Formula & Symmetry & Case & Method & Remark & Result \\
\hline
otherwise clean InN(10-10) & - & reaction Ga(C2H5)3(g) + NH2* → NH(Ga(C2H5)2)* + C2H6(g) (exchange with a surface group; the two bonds swap partners) at a surface In atom, a neighbouring N bears H, 1.61 nm² cell & rev-vdW-DF2//r²SCAN+rVV10 & not checked against measurements; the surface rearranged as it relaxed & adsorption energy before reaction (negative if bound) -1.49 eV \\
Cu(100) with one Cu atom 5.4 Å below the surface replaced by Pd & - & - & RPBE on rescaled rev-vdW-DF2 geometries & the same calculation in rev-vdW-DF2 missed its lab check on pure metals & substitution energy (Pd taken from solid Pd, Cu returned to solid Cu) -0.41 eV \\
O vacancy near the interface of SiO$_{2}$ on both polar faces of 4H-SiC & - & 2.6 Å into the amorphous SiO$_{2}$ from interface 1, the Si face (0001) of 4H-SiC against SiO$_{2}$ & HISS & one site in one model; the same calculation in HSE06 missed its lab check & transition level above valence band of 4H-SiC (+2/0) 0.97 eV \\
reaction SiH2Cl2* → SiH2Cl* + Cl* on Si-terminated PtSi(011) (axes b < a < c) precovered with 6.3 Cl per nm² & - & 1.58 nm² surface supercell & rev-vdW-DF2 & this method missed its lab check on clean surfaces' barriers; the barrier may be too high, as the path starts above the reactants' lowest state; the surface itself rearranges; the layer rearranges into a higher form than its reference, and a lower one may exist; it binds differently on the clean surface & energy of the transition state less that on the clean surface, both relative to the gas 1.85 eV \\
tantalum diboride (TaB$_{2}$) & P6/mmm, no. 191 & vacancy-assisted chromium migration, substitutional on the Ta site, paired with V_Ta & optB86b-vdW on r²SCAN geometries & - & magnetic moment of Cr (at the transition state) 0.49 μB \\
α-cristobalite SiO2(101) with 4.9 single silanols per nm² & - & reaction O-Cu(dmap)* + H2 → O-CuH* + Hdmap (co-reactant's ligand exchange; following O-H* + Cu(dmap)2 → O-Cu(dmap)* + Hdmap; the grafted Cu is bonded to one O and one OH of the surface; dmap = 1-dimethylamino-2-propoxo), 1.63 nm² cell & transition-state theory on rev-vdW-DF2//r²SCAN+rVV10 & r2SCAN+rVV10 missed its lab check on barriers; the products lie above the transition state; the reference surface relaxed to a lower form & log10 of the rate of crossing the barrier in s⁻¹ (from the gas at 1 Torr, per free site, 100 °C) -10.8; log10 of the rate of crossing the barrier in s⁻¹ (from the gas at 1 Torr, per free site, 200 °C) -7.6; log10 of the rate of crossing the barrier in s⁻¹ (from the gas at 1 Torr, per free site, 300 °C) -5.6; log10 of the rate of crossing the barrier in s⁻¹ (from the gas at 1 Torr, per free site, 400 °C) -4.1 \\
clean (111) surface of Ag & - & reaction MoCl5 → MoCl4* + Cl* (dissociative adsorption), surface cell area 1.15 nm² & RPBE//r²SCAN+rVV10 & not checked against measurements & adsorption energy before reaction (negative if bound) -0.37 eV; reaction energy (from the separated reactants to the product) -0.12 eV \\
the aqueous cleavage of the Si-C bond of SiH-CH2 at a corner of the cage Si4(CH2)6, whose other corners bear H (a cluster model of SiC) by water & - & 3 further explicit waters, in pure water, associative path & ωB97M-V/SMD//B3LYP-D4 & this method missed its lab check & Gibbs energy of the reactant complex relative to the separated reactants (25 °C) 21.5 kJ/mol; Gibbs energy of the intermediate relative to the separated reactants (adduct, 25 °C) 186.3 kJ/mol; Gibbs energy of the second transition state relative to the separated reactants (Si-C breaks and H transfer, 25 °C) 218.3 kJ/mol; Gibbs energy of the product complex relative to the separated reactants (25 °C) -46.4 kJ/mol \\